Crystal	Space group	Functional	Result	expt.
Na3Li3CdBr8	C2/m	SevenNet-l3i5+D3(BJ) (machine-learned potential)	ΔEf -1.62 eV per atom	-
CdMnTe₂	#164	PET-OMat-S (machine-learned potential)	bulk modulus K 47 GPa	Cd0.5Mn0.5Te (alloy, zincblende, F-43m): bulk modulus = 40 GPa (ultrasonic)